DFT results

Crystal  Space group  Functional  Remark  Formation energy referenced to the Cm phases of KNaNb2S6 and KNaTa2S6 [meV per atom]
KNaTaNbS6  P1  Hartree-Fock  doubtful: it includes the strain energy of another functional's geometry  -3.012